Simulation summary

amorphous SiO2 with 4.1×10¹⁴ OH/cm², reaction Ru(chd)(CO)3 → Ru(chd)(CO)2* + CO (Ru(chd)(CO)3 = tricarbonyl(1,3-cyclohexadiene)ruthenium) at a full inhibitor layer of trimethoxy(propyl)silane (bound by Si(nPr)(OMe)3 + H* → SiC5H13O2* + CH4O; 2.8 per nm²), surface cell area 1.45 nm², p = 10 Pa by transition-state theory on optB88-vdW//r2SCAN+rVV10 (remark: not checked against measurements; from a constrained structure, not a true saddle; one patch of a glass that a learned potential made; the slab has a lower form; with estimated vibrations) → log10 of the rate constant from the adsorbed state in s⁻¹ at 250 °C -26.4
bare Ru(0001), reaction EtI → I* + C2H5* (EtI = iodoethane), 1.01 nm² cell, gas at 10 Pa by transition-state theory on rev-vdW-DF2//r2SCAN+rVV10 (remark: this method missed its lab check on sticking probabilities; its electronic state is in doubt; with estimated vibrations) → log10 of the rate constant from the adsorbed state in s⁻¹ at 250 °C 11.9
amorphous Si3N4 surface with 4.3 NH2 nm⁻² and 4.3 NH nm⁻², reaction Mo(CO)6 → MoC6O6(NH2)* (in which the surface's Si-N bond parts, with what it took from the surface in brackets) at a full inhibitor layer of acetylacetone (enol) (bound by Hacac + NH2* → C5H7O2* + NH3; 3.4 per nm²), less one molecule per cell,, surface cell area 1.16 nm², p = 10 Pa by transition-state theory on rev-vdW-DF2//r2SCAN+rVV10 (remark: not checked against measurements; an unconfirmed saddle; its edge-sharing tetrahedra may be unusually reactive; one patch of a glass that a learned potential made; the slab has a lower form; with estimated vibrations) → log10 of the rate constant from the adsorbed state in s⁻¹ at 250 °C -3.4
TiN (100), bare, reaction acetone → C3H5O* + H* (by C-H scission, with the H going to the surface's N), surface cell area 1.16 nm², p = 10 Pa by transition-state theory on optB88-vdW//r2SCAN+rVV10 (remark: r2SCAN+rVV10 missed its lab check on sticking probabilities; its electronic state is in doubt; with estimated vibrations) → log10 of the rate constant from the adsorbed state in s⁻¹ at 250 °C 4.8
W(110) (clean surface), reaction [C2H3O2]* + MoF6 → F* + [C2H3O2]MoF5* at a full inhibitor layer of acetic acid (bound by AcOH → C2H3O2* + ½ H2; 7.4 per nm²), less one molecule per cell,, surface cell area 1.48 nm², p = 10 Pa by transition-state theory on optB88-vdW//r2SCAN+rVV10 (remark: not checked against measurements; each molecule is taken to wait as the bound ion; from a constrained structure, not a true saddle; its electronic state is in doubt; the adsorbed precursor is ionized, so this holds only at about one per cell; with estimated vibrations) → log10 of the rate constant from the adsorbed state in s⁻¹ at 400 °C -11.2
amorphous Al2O3 with 7.2 OH per nm², reaction O-[C4H12NSi]* + MoOCl4 → O-MoOCl3* + [C4H12NSi]Cl at a full inhibitor layer of bis(dimethylamino)dimethylsilane (bound by SiMe2(NMe2)2 + H* → SiC4H12N* + C2H7N; 1.8 per nm²), less one molecule per cell,, 1.11 nm² cell, gas at 10 Pa by transition-state theory on optB88-vdW//r2SCAN+rVV10 (remark: not checked against measurements; an unconfirmed saddle; one patch of a glass that a learned potential made; other bonds change too; the slab has a lower form; with estimated vibrations) → log10 of the rate constant from the adsorbed state in s⁻¹ at 400 °C 9.9
amorphous HfO2 with 6.7×10¹⁴ OH/cm², reaction O-H* + Hf(MeCp)2Me2 → O-Hf(MeCp)2Me* + CH4 (Hf(MeCp)2Me2 = dimethylbis(methylcyclopentadienyl)hafnium) at a full inhibitor layer of aniline (bound by aniline + OH* → C6H6N* + H2O; 4.2 per nm²), surface cell area 1.19 nm², p = 10 Pa by transition-state theory on HSE06-D3(BJ)//r2SCAN+rVV10 (remark: not checked against measurements; crowded by its periodic images; from a constrained structure, not a true saddle; one patch of a glass that a learned potential made; with estimated vibrations) → log10 of the rate constant from the adsorbed state in s⁻¹ at 250 °C -38.4
Mo(110) (clean surface), reaction iPrOH → C3H7O* + H* (by C-H scission; iPrOH = isopropanol), surface cell area 1.12 nm², p = 10 Pa by transition-state theory on rev-vdW-DF2//r2SCAN+rVV10 (remark: this method missed its lab check on sticking probabilities; with estimated vibrations) → log10 of the rate constant from the adsorbed state in s⁻¹ at 250 °C 7.8